Computed values

We ran HSE06 on a potassium–aluminum defect pair (K$_\text{i}$–Al$_\text{Si}$) in quartz (SiO$_2$) (space group No. 154) (charge +1, spin 1/2, about C1 symmetry) (remark: HSE06, which gave the structure, may spread the hole too far) and found that its spin population summed over all Al atoms is -0.01 electrons, its spin population summed over all K atoms is 0.00 electrons, its spin population summed over all O atoms is 1.02 electrons and its spin population summed over all Si atoms is -0.01 electrons.
When a vacancy of Al at the 180° domain wall on (21-30) in wurtzite AlN (an IDB* with a kink every 2½ cells, whose step moves those kinks, charge -3, one defect per 123 Å² of wall) is calculated with r²SCAN+rVV10 (remark: not checked against measurements), the DW migration barrier, defect-free, same wall area is 1.518 eV.
When an O atom (bonded to 2 In and 2 Ga; 2.89 Å from the defect) at an O vacancy holding one H (charge +1; as H on metal; the missing O was bonded to 1 In and 2 Ga; nearest metals Ga at 1.7 Å, In at 2.1 Å, Ga at 2.3 Å, Ga at 3.2 Å and Ga at 3.4 Å) in amorphous In-Ga mixed oxide with a molar In-to-Ga ratio of 1:5 is calculated with LAK on r²SCAN geometries (remark: such values missed their lab check; a learned potential made the glass), the electric quadrupole coupling constant C_Q of the O-17 nucleus is -3.03 MHz.
When a surface O atom (bonded to H and 2 Zn; accepting an H bond from O; 0.2 Å above the adsorbate-free surface's top heavy atom) beside the adsorbed product of the step O-H* + In(NMe2)3 → O-In(NMe2)2* + HNMe2 on (0001) face of wurtzite-structure ZnO after hydroxylation, carrying 5.6 OH bridges per nm² (coverage 0.92 per nm²) is calculated with r²SCAN on r²SCAN+rVV10 geometries (remark: the slab has an unscreened polarization field; the product may have lower forms; less sure, as electrons probably drifted into a level that the hole pulls down), the Bader charge of O with the core hole (hole charge included) is -0.81 e.
We ran RPBE//rev-vdW-DF2 on the reaction Si$_3$H$_8$* → SiH$_3$SiH$_2$SiH$_2$* + H* on Ni/Si-terminated NiSi(111) precovered with 1.9 (EtCp) per nm² (1.54 nm² cell) (remark: a lower path, on which other bonds change too, may exist) and found that its reverse reaction barrier with respect to separately adsorbed products is 2.15 eV and its energy of the activated complex relative to the reactant in the gas phase is 1.47 eV.
When the transition state of the gas-phase protolysis BBr2I + HI → BBrI2 + HBr (singlet path) is calculated with ωB97X-D3(BJ), the absolute frequency of the imaginary mode is 886 cm^-1, the Br–I distance for the extra bond between the two reactants is 3.26 Å, the Mayer bond order for the additional inter-reactant Br-I bond is 0.13 and the total Hirshfeld charge of the reactant 1 fragment is -0.16 e.
When a phosphorus–beryllium defect pair (PSi–BeSi) in 4H-SiC (4H polytype, charge 0, spin 1/2, on the hexagonal site of Si and the quasi-cubic site of Si, about C1 symmetry, nucleus: Si with 4 C at 1.86 to 1.90 Å, 1.86 Å from the atom with the most spin, the 2nd highest in isotropic coupling's size of 3 such) is calculated with HSE06, the atomic spin population (Voronoi partitioning) is 0.006 electrons, the atomic s spin population ρ$_s$ (PAW sphere) is -0.003 electrons, the local p-channel spin population (PAW-sphere projection) is -0.006 electrons and the atomic d spin population ρ$_d$ (PAW sphere) is 0.010 electrons.
We ran r2SCAN on a single arsenic vacancy near the interface of fully strained In$_{0.5}$Ga$_{0.5}$As on (001)-oriented InP (0.8 Å into the In0.5Ga0.5As from interface 1) (remark: one site in one model; shallow levels aren't counted) and found that its charge state stable throughout the band gap of In$_{0.5}$Ga$_{0.5}$As is 1 e.
We ran HSE06-D3(BJ)//r²SCAN+rVV10 with a CCSD(T) cluster correction on the etch step (*Si)Si(OH)3 + H2O(g) + NH3(g) → *SiH + NH3(g) + Si(OH)4(g) (H2O breaking the last Si-Si back bond, with NH3 as the proton's relay; once the site has reacted with 2 H2O) on Si(110):H (1 H per top Si) (1.25 nm² cell) (remark: r2SCAN+rVV10 missed its lab check on barriers; a higher saddle may lie on the way; may include the relief of strain in an etched pit; the saddle covers only a later part of the step; the saddle covers only part of the step) and found that its reverse activation barrier with respect to the adsorbed final state is 2.42 eV.
When a single Rh adatom at a B step (with a triangular microfacet) of Pt(111) is calculated with r²SCAN+rVV10 (remark: this method missed its lab check on metal adatoms; functionals disagree on its spin; the slab's magnetism may be an artefact), the E$_{ad}$ at the lower side of the step edge (isolated-atom reference, negative = stable) is -4.935 eV.
When CH$_2$C(CH$_2$)NC adsorbate on delta-Ni$_2$Si(100) indexed with b < a < c, Ni termination, precovered with Si at 7.6 nm⁻² (1.05 nm² cell) is calculated with rev-vdW-DF2, the shortest C–Si bond length between adsorbate and surface is 1.86 Å, the shortest C–Ni bond length between adsorbate and surface is 1.89 Å, the longest C-N bond length in the adsorbate is 1.34 Å, the d$_{max}$(C-C) within the adsorbate is 1.47 Å and the longest C-H bond length in the adsorbate is 1.10 Å.
When a surface O atom (bonded to 2 Hf, and to Hf of the adsorbate; 0.2 Å below the adsorbate-free surface's top heavy atom) beside intact adsorbed Hf(NMe2)4 on fluorinated (001) surface of monoclinic HfO$_2$ with a bridging F coverage of 7.6 nm⁻² (coverage 0.95 per nm²) is calculated with r²SCAN on r²SCAN+rVV10 geometries (remark: one of several forms of this termination; the surface is metastable, as it has a lower form), the O Bader charge (ground state) is -1.29 e and the Bader charge of O with the core hole (hole charge included) is -0.78 e.
We ran DD-RSH-CAM on germanium on the sulfur site (GeS) in galena (PbS) (remark: spin-orbit coupling matters here, and is left out; a lower state may be missing; this method missed its lab check) and found that its ε(−1/−2) − E$_v$ is 0.10 eV and its E$_c$ − ε(−1/−2) is 0.49 eV.
When a surface Mo atom (bonded to H and 10 Mo, and to Si of the adsorbate; 0.1 Å above the adsorbate-free surface's top heavy atom; one of 2 alike) beside reacted SiH3(NEt2) (split into C4H11NSi (on Mo) and 2 × H (on Mo)) on clean (110) surface of molybdenum (coverage 0.89 per nm²) is calculated with r²SCAN ΔSCF on r²SCAN+rVV10 geometries (remark: its lab check passed, but had no case like this; other products may be lower), the BE(Mo 3d5/2) relative to the Fermi edge with single-line experimental calibration is 227.66 eV, the ΔE$_B$(Mo 3d5/2) relative to the substrate line is -0.24 eV, the Mo 3d5/2 core-level shift excluding final-state screening, relative to the same line of the substrate is -0.22 eV and the final-state relaxation term in BE(Mo 3d5/2) − BE(substrate Mo 3d5/2) is -0.02 eV.
We ran r2SCAN on an O atom (bonded to 2 Ga and 2 Zn; 3.45 Å from the defect) at interstitial H (charge +1; as a hydroxyl; nearest metals Ga at 2.4 Å, Zn at 2.5 Å, In at 2.6 Å, In at 2.8 Å and Zn at 3.4 Å) in amorphous In-Ga-Zn oxide (In:Ga:Zn = 1:4:1) (remark: not checked against measurements; a learned potential made the glass; without the cell's charged background, about 0.2 eV higher per unit of positive charge; with the core hole its sign may differ) and found that its initial-state O 1s core-level shift (CLS) from the mean O binding energy in the defect-free film is 0.52 eV and its initial-state O 1s core-level binding energy shift relative to the same atom in the defect-free structure is 0.16 eV.
When CO* on clean W$_2$N(001) (tetragonal, β-Mo$_2$N prototype) (coverage 0.68 per nm², intact) is calculated with r²SCAN+rVV10 (remark: the surface is metastable, as it has a lower form), the adsorbate net charge from Bader analysis is -0.43 e and the change in work function on adsorption (ΔΦ) is 0.20 eV.